When a defect-free Al–O bond near the amorphous Al2O3/bixbyite In2O3(001) heterointerface (0.4 Å into the amorphous Al2O3 from interface 1, total charge 0, reaction: Al-O + H2 → Al-H + H-O) is calculated with r²SCAN+rVV10 + transition-state theory with a kT/h prefactor (remark: one path at one site in one model; the bonds that change differ from those named; not checked against measurements), the log10 of the zero-point-corrected forward rate per second (at 125 °C) is -2.5 and the log10 of the zero-point-corrected forward rate per second (at 400 °C) is 4.0.
When a Si dangling bond (backed by three Si) near the interface of HfO2 on Si(001) (0.6 Å into the Si from interface 1, the upper (001) face of Si against HfO2, total charge 0, reaction: Si-H → bare Si + H in a nearby bond) is calculated with r²SCAN + transition-state theory with a kT/h prefactor (remark: one path at one site in one model; the same calculation in HSE06 missed its lab check), the log10 of the zero-point-corrected forward rate per second (at 125 °C) is -15.1 and the log10 of the zero-point-corrected forward rate per second (at 400 °C) is -3.5.
We ran HSE06 + transition-state theory with a kT/h prefactor on Si_2O≡Si dangling bond near the interface in Si(001)/SiO2/HfO2 (0.5 Å into the Si from interface 4, the lower (001) face of Si against SiO2, total charge +1, reaction: Si-H + H on an anion → bare Si + H2) (remark: one path at one site in one model; the reactants have a lower arrangement; this method missed its lab check) and found that its log10 of the zero-point-corrected forward rate per second (at 125 °C) is 4.1 and its log10 of the zero-point-corrected forward rate per second (at 400 °C) is 7.9.
We ran r²SCAN + transition-state theory with a kT/h prefactor on a dangling bond of Si3≡C• type near the SiO2 interface with both polar faces of 4H-SiC (model 2) (0.8 Å into the 4H-SiC from interface 2, the C face, (000-1), of 4H-SiC against SiO2, total charge 0, reaction: C• + H2 → C-H + H) (remark: one path at one site in one model; the same calculation in HSE06 missed its lab check) and found that its log10 of the zero-point-corrected forward rate per second (at 125 °C) is 3.0, its log10 of the zero-point-corrected forward rate per second (at 400 °C) is 7.3, its log10 of the zero-point-corrected reverse rate per second (at 125 °C) is 5.3 and its log10 of the zero-point-corrected reverse rate per second (at 400 °C) is 8.6.